DFT results

We ran r²SCAN+D3(BJ) on osmium(IV) chloride (space group Cmmm, no. 65) and found that its largest on-site spin moment is 1.195 Bohr magnetons.

When MnMgRb2F6 (space group P4/mmm, no. 123) is calculated with r2SCAN (remark: not the ground state), the largest on-site spin moment is 4.404 Bohr magnetons.

When Ba3UAgS6 (space group R-3c) is calculated with LDA+U, the largest on-site spin moment is 1.158 Bohr magnetons.

We ran HSE06 on Fe4MnCuO8 (space group F-43m, no. 216) (remark: doubtful) and found that its largest on-site spin moment is 4.554 Bohr magnetons.

We ran HSE12s on the (0 0 1) thallium manganese trichloride surface (space group Pnma, no. 62) (film 7.2 angstroms in thickness) and found that its largest on-site spin moment is 4.630 Bohr magnetons.

When chromium dibromide (space group P42/mnm, no. 136) is calculated with vdW-DF-cx, the largest on-site spin moment is 3.960 Bohr magnetons.

When Co substituting for Mn (site 1 of 2) in BiInMn2O6 (space group R3) (1 in 8) is calculated with r²SCAN+rVV10, the largest on-site spin moment is 3.832 Bohr magnetons.

When a (11-20) film of RhKF6 (with a thickness of about 8 Å) is calculated with HSE06, the largest on-site spin moment is 1.196 Bohr magnetons.

We ran HISS on the (001) surface of Mo2VO6 (space group P42/mnm) (4.2 Å film) and found that its largest on-site spin moment is 2.202 Bohr magnetons.

We ran HSE06 on ferrous dititanate (space group Cmcm, no. 63) and found that its largest on-site spin moment is 3.550 Bohr magnetons.

When a sheet of Mn2CdBr6 (space group P-31m, no. 162) (1-layer) is calculated with LAK, the largest on-site spin moment is 4.520 Bohr magnetons.

When copper(II) metasilicate (space group Pmma, no. 51) is calculated with LDA (remark: not the ground state), the largest on-site spin moment is 0.614 Bohr magnetons.

We ran PBEsol on Nb6Fe6SO23 (space group P1, no. 1) (remark: not the ground state) and found that its largest on-site spin moment is 3.805 Bohr magnetons.

When a vanadium-on-Ni substitution (site 1 of 2) in T′-La-438 (1-in-6 replacement) is calculated with PBEsol (remark: doubtful: two programs disagree under PBEsol), the largest on-site spin moment is 1.198 Bohr magnetons.

When a Mo-on-Nb substitution in NbOBrI2 (space group C2/m, no. 12) (1-in-6 replacement) is calculated with rVV10 (remark: doubtful: the result may have an error that comes from the set-up or the analysis), the largest on-site spin moment is 0.509 Bohr magnetons.

When the (1 0 1) Cr2ReO6 surface (space group P42/mnm, no. 136) (film 8.0 angstroms in thickness) is calculated with HISS, the largest on-site spin moment is 2.589 Bohr magnetons.

We ran r²SCAN+rVV10 on the (0001) Mn2MgF6 surface (space group R-3, no. 148) (film 15.2 angstroms in thickness) and found that its largest on-site spin moment is 4.404 Bohr magnetons.

When the (100) surface of HfZr2Cr2N5 (space group C2/m) (10.4 Å film) is calculated with r2SCAN (remark: doubtful: the result may have an error that comes from the set-up or the analysis), the largest on-site spin moment is 3.105 Bohr magnetons.

When melilite-type V2CoK2O7 is calculated with LDA, the largest on-site spin moment is 2.557 Bohr magnetons.

When FeTlNa2O4 (space group P2/m, no. 10) is calculated with PBEsol+SOC, the largest on-site spin moment is 3.882 Bohr magnetons and the largest magnitude of the atomic orbital moment μL is 0.027 Bohr magnetons.

We ran HSE06 on YScCr2O8 (space group I-4m2) and found that its largest on-site spin moment is 0.862 Bohr magnetons.

We ran HSE06 on the (1 1 0) FeSrO2Cl surface (space group C2/m, no. 12) (film 10.8 angstroms in thickness) (remark: not the ground state) and found that its largest on-site spin moment is 4.028 Bohr magnetons.

When K2CuNiF6 (space group I4/mmm) is calculated with r2SCAN (remark: doubtful), the largest on-site spin moment is 1.682 Bohr magnetons.

We ran rVV10 on a neutral Na vacancy defect in NaH3O2 (space group Pbca, no. 61) (cell size N_atoms = 48) (remark: doubtful: differences from other cells or methods may come from unequal k-meshes, smearings or other settings) and found that its largest on-site spin moment is 0.137 Bohr magnetons.